Within DFT (PBEsol), hexagonal Hf-Ag compound HfAg5 [P-62m] is found to have a resistivity times mean free path, ρλ (in the basal plane) of 11.89 10⁻¹⁶ Ω m², a resistivity times mean free path, ρλ (along c) of 10.29 10⁻¹⁶ Ω m², a Poisson's ratio (Hill average) of 0.348, a longitudinal speed of sound in a polycrystal of 4.013 km/s, a transverse speed of sound in a polycrystal of 1.939 km/s and an elastic Debye temperature of 251.2 K.
Within DFT (PBEsol), orthorhombic ordered Sc0.5In0.25Al0.25N [Cmmm] (-3% biaxial strain in (100), no Poisson relaxation) is found to have an energy relative to the unstrained cell of 34.69 meV/atom and a mean in-plane stress, positive in tension of -17.95 GPa.